Li2NaTa3O9 (P-3m1); r²SCAN; lowest optical phonon at the zone centre (negative if imaginary): -123.4 cm⁻¹; mean electronic relative permittivity: 4.592; long-wavelength refractive index (mean over directions): 2.143; birefringence (extraordinary less ordinary index): -0.010
CoIrGe2 (Pmn21), +2% uniaxial strain along [010]; PET-MAD-S 1.6 (machine-learned potential); lowest optical phonon at the zone centre (negative if imaginary): 90.11 cm⁻¹